Formula & Space group & Case & Theory & Remark & Result & lab value \\
\hline
Hf$_{2}$IrAl$_{3}$ & Ama2 & (011) slab & r2SCAN & - & surface energy per unit area 2.01 J/m² & - \\
MoBO₃ & P6₃22 & - & r2SCAN & - & highest magnetic moment on any atom 1.74 Bohr magnetons; μ_0M_s 0.00 T; energy by which FM order is favored over the best competing order -28.5 meV per magnetic atom & - \\
TiNb$_{3}$O$_{8}$ & P$\bar{4}$m2 & - & r2SCAN & - & heat of formation -2.83 eV per atom & - \\
Mn5Si3-type Zr5Si3 & P63/mcm & - & r2SCAN & - & r2SCAN square-wire resistivity ρ (w = 8 nm, T = 300 K, any SOC correction included) 34.0 μΩ·cm; Drude momentum relaxation time of electrons at room temperature in r2SCAN, with any spin-orbit coupling correction included 16.2 fs; phonon contribution to the resistivity at 77 K from Ziman's formula with the r2SCAN functional and any spin-orbit coupling (SOC) correction 5.12 μΩ·cm; bare plasma frequency from the r2SCAN functional, after any correction for spin-orbit effects 2.80 eV; phonon-limited (1/ρ)(dρ/dT) at room temperature 0.374 % per K; r2SCAN electrical resistivity anisotropy ratio (max/min, including any SOC correction) 2.03 & - \\
PbInSeI & R3m & - & HSE06 & - & calculated VBM–CBM gap 0.51 eV & - \\
ThTiO$_{4}$ & I4$_{1}$/a & - & DD-r2SCANH with spin-orbit coupling & - & lowest direct band-to-band transition energy minus band gap in DD-r2SCANH 0.11 eV & - \\
Hf$_{3}$CN & Fddd & (013) slab & r2SCAN & - & WF 3.41 eV & - \\
LuB & R$\bar{3}$m & - & r2SCAN+rVV10 & - & V/N 15.3 Å³ per atom & - \\
Na$_{2}$Ca$_{5}$Si$_{4}$S$_{8}$ & P$\bar{3}$m1 & - & r2SCAN+rVV10 & - & heat of formation -1.56 eV per atom & - \\
CdGa$_{2}$SiP$_{4}$ & P$\bar{4}$2m & - & r2SCAN & - & net magnetization 0.00 μB/atom & - \\
InGa2S3 & Pnnm & (110) surface & r2SCAN+rVV10 & - & surface energy per unit area 0.54 J/m² & - \\
Dy$_{9}$S$_{8}$F$_{11}$ & Imm2 & (141) slab & r2SCAN+rVV10 & - & surface energy per unit area 1.04 J/m² & - \\
CaYbCdSb₂ & Cmc2₁ & - & HSE06 & - & calculated smallest direct band-gap energy E$_{g}$,dir 0.91 eV & - \\
beta-ruthenium tetraphosphide & P$\bar{1}$ & temperature: 300 & Boltzmann equation in r2SCAN & - & average lattice thermal conductivity at room temperature from the Boltzmann transport equation with r2SCAN 27.40 W/m-K; lattice thermal conductivity along the least conductive direction at room temperature (BTE, r2SCAN) 25.71 W/m-K; ratio of largest to smallest principal lattice thermal conductivity at room temperature from the phonon Boltzmann equation at the r²SCAN level 1.11; r2SCAN BTE mode-averaged phonon linewidth normalized by frequency at room temperature 0.30 %; r2SCAN BTE coherent share of κ$_{lat}$ at room temperature 0.48 % & - \\
sodium orthostannate (Na$_{4}$SnO$_{4}$) & P$\bar{1}$ & - & r2SCAN & - & largest eigenvalue of κ$_{lat}$ (r2SCAN, phonon BTE, T = 300 K) 3.43 W/m-K & - \\
TaWB$_{2}$ & I4$_{1}$md & - & r2SCAN & - & volumetric mass density 14.92 g/cc; signed distance to the hull of all other phases (positive above) -7 meV/atom; cohesive energy (E$_{coh}$) 7.72 eV per atom; N(E$_{F}$) 0.29 per eV per atom & - \\
YRh2 & Fd-3m & - & r2SCAN & - & electrical resistivity due to phonon scattering at room temperature in the direction of highest conductivity (r²SCAN plus any spin-orbit coupling correction) 24.49 μΩ·cm & - \\
tungsten dioxide (WO$_{2}$) & I4/m & no spin & HSE06 & - & calculated smallest direct band-gap energy E$_{g}$,dir 1.74 eV; volumetric mass density 9.56 g/cc & WO2 (MoO2 type, monoclinic, P21/c): density = 10.82 g/cm³ (X-ray) \\
LiTl$_{2}$FeF$_{6}$ & Fm$\bar{3}$m & - & HSE06 & - & calculated smallest direct band-gap energy E$_{g}$,dir 3.57 eV & - \\
Y3Al3Cr2O12 & Ia-3d & - & r2SCAN+U & the magnetic order is undecided & highest magnetic moment on any atom 2.47 Bohr magnetons; μ_0M_s 0.31 T; energy by which FM order is favored over the best competing order 0.0 meV per magnetic atom & - \\
In$_{8}$As$_{2}$Se$_{9}$ & P3 & - & r2SCAN+rVV10 & - & volumetric mass density 4.91 g/cc; signed distance to the hull of all other phases (positive above) 50 meV/atom; cohesive energy (E$_{coh}$) 3.27 eV per atom & - \\
GaSn$_{7}$ & P$\bar{4}$3m & (331) slab & r2SCAN & - & surface energy per unit area 0.70 J/m² & - \\
Zn2Sn3O8 & C2/m & - & HSE06 & - & calculated VBM–CBM gap 3.13 eV & - \\
BaLa$_{2}$S$_{2}$F$_{4}$ & I4/mmm & (101) slab & r2SCAN & - & surface energy per unit area 0.59 J/m² & - \\
La$_{2}$RuOs$_{3}$ & R$\bar{3}$m & (10$\bar{1}$1) slab & r2SCAN+rVV10 & - & WF 2.65 eV & - \\
Si$_{3}$C$_{4}$P & P$\bar{4}$3m & - & time-dependent r2SCAN & - & energy loss at the strongest EEL peak by time-dependent density functional theory 23.1 eV & - \\
NaCaCu$_{2}$H$_{6}$ & Fm$\bar{3}$m & - & r2SCAN, harmonic & - & frequency of the lowest-lying optic mode at the Brillouin-zone centre (r²SCAN, imaginary taken as negative) 179 1/cm; frequency of the top phonon branch at Γ at the r2SCAN level, ignoring LO-TO splitting 1425 1/cm; softest cell-doubling zone-boundary phonon in r2SCAN (imaginary frequencies given as negative) 114 1/cm; frequency of the leading phonon instability in r²SCAN (negative, 0 if no mode is unstable) 0 1/cm; highest lattice vibrational frequency from the r2SCAN meta-GGA 1425 1/cm; avg. phonon freq. (DFT, r2SCAN) 607 1/cm & - \\
Rb$_{3}$Ba$_{2}$WReSiO$_{12}$ & P$\bar{1}$ & gap: HSE06, wavelength: 589, thickness: 500 & r2SCAN with independent particles and HSE06's gap, where absorption reaches 1 per μm & - & E(α = 1 μm⁻¹) 3.09 eV & - \\
BaMg$_{2}$Ga$_{2}$N$_{4}$ & Cm & - & G0W0@r2SCAN (with r2SCAN's spin-orbit coupling added) & - & calculated smallest direct gap from G0W0 with spin-orbit coupling 3.45 eV; calculated G0W0+SOC direct–fundamental gap difference 0.00 eV & - \\
Mn$_{3}$NbO$_{8}$ & P2 & - & r2SCAN+U & - & V/N 10.1 Å³ per atom & - \\
SrWO2N & Pmma & (101) surface & r2SCAN & - & surface energy per unit area 1.44 J/m² & - \\
LiCu$_{2}$VS$_{4}$ & P$\bar{4}$2m & temperature: 300, mass of: V, mass: 180.9 & Boltzmann equation in r2SCAN, with V's mass set to 180.9 & - & κ$_{l}$,avg (300 K, BTE, r2SCAN, mass of one element modified) 9.27 W/m-K; r2SCAN Boltzmann-transport lattice thermal conductivity κ$_{l}$ along the best-conducting direction at room temperature after mass substitution on one element 11.86 W/m-K; lattice thermal conductivity along the least conductive direction at room temperature (BTE, r2SCAN, one element's atomic mass modified) 4.09 W/m-K; κ$_{L}$,max/κ$_{L}$,min at room temperature (r²SCAN, BTE, mass of one element modified) 2.90; mean phonon thermal conductivity of the isotopically pure crystal at room temperature from the Boltzmann transport equation in r2SCAN, with the mass of one element altered 9.33 W/m-K; average phonon linewidth-to-frequency ratio at room temperature from the r2SCAN Boltzmann transport equation with the mass of one element modified 1.90 % & - \\